First-principles data

## reaction Al(MeCp)(CH3)* → Al(MeCp)* + CH3* on Al-terminated D023-ZrAl3(110)
rev-vdW-DF2 results
remark: this method puts whole depositions too far uphill
energy change of the surface reaction, each species adsorbed on its own: -0.08 eV